First-principles data

PBEsol on r²SCAN geometries run on bare a-Al2O3 surface, one impact of a neutral 50 eV Ar atom, along the normal, targeting a point 0.1 Å from the highest Al, on a line 0.10 Å from Al 0.5 Å below the top and 1.69 Å from O at the top, slab at 0 K (remark: not checked against measurements; one trajectory, not a mean; a learned potential made the glass; too near zero to tell its sign) finished: E_final − E_initial (relaxed slab + outgoing species at rest vs. untouched slab + free projectile) = 0.11 eV
r²SCAN+rVV10 on r²SCAN geometries run on clean Si0.5Ge0.5(100) with the p(2×2) buckled-dimer reconstruction, one impact of a neutral 50 eV Ar atom, normal incidence, impact line 0.80 Å from a top Ge atom and 1.81 Å from another Ge atom 1.5 Å below the top, slab at 0 K (remark: not checked against measurements; not converged with the k-mesh; one trajectory, not a mean) finished: E_final − E_initial (relaxed slab + outgoing species at rest vs. untouched slab + free projectile) = 12.86 eV
RPBE on r²SCAN geometries run on a-SiO2 surface at a free OH coverage of 1.4 per nm², one impact of a neutral 25 eV O atom, incident along the normal, aimed at a point 0.1 Å from the highest Si atom, on a line that passes 1.28 Å from O at the top and 1.96 Å from H 0.1 Å above the top, slab at 0 K (remark: not checked against measurements; one trajectory, not a mean; a learned potential made the glass) finished: E_final − E_initial (relaxed slab + outgoing species at rest vs. untouched slab + free projectile) = 2.26 eV
PBEsol on r²SCAN geometries run on free monolayer of h-BN, one impact of a neutral 5 eV O atom, incident along the normal, on a line that passes 0.71 Å from B at the top and 0.73 Å from N at the top, slab at 0 K (remark: not checked against measurements; one trajectory, not a mean) finished: net energy change after the O impact: relaxed slab with the O plus whatever left it at rest, minus pristine slab plus free O = -2.13 eV